First-principles data

Compound; Symmetry; Theory; Result
hexagonal Cs2Hg3In3; P-6m2, no. 187; r²SCAN; formation energy -0.20 eV atom⁻¹
TlBiSeI2; P21/m; rev-vdW-DF2; volume per atom 37.5 Å3/atom
orthorhombic RbAuSe; Cmme, no. 67; r²SCAN+rVV10; net spin moment 0.00 Bohr magnetons per atom
cubic Hf3AuN; Pm-3m, no. 221; GGA-PBE; volume per atom 17.2 Å3/atom
hexagonal PbFe2O4; P63, no. 173; r²SCAN+U; computed Eg^dir 3.36 eV
monoclinic Li3Fe2PdF12; P21/c, no. 14; r²SCAN+U; "max. AM spin splitting 0.14 eV; average AM spin splitting 0.026 eV; altermagnetic (AM) stabilisation energy ΔE = min(E_non-AM) − min(EAM) -0.1 meV per magnetic atom"
TiPtAl; P-62m; r²SCAN; net spin moment 0.00 Bohr magnetons per atom
orthorhombic bismuth(III) oxide; Cmc21, no. 36; r²SCAN; net spin moment 0.00 Bohr magnetons per atom
orthorhombic SrMgSnS4; Ama2, no. 40; r²SCAN+rVV10; net spin moment 0.00 Bohr magnetons per atom
triclinic niobium trisulfide; -; HSEsol; net spin moment 0.00 Bohr magnetons per atom
cubic LuBiF6; Fm-3m, no. 225; r²SCAN; volume per atom 21.3 Å3/atom
monoclinic TlRhF4; C2/c, no. 15; r²SCAN; net spin moment 0.00 Bohr magnetons per atom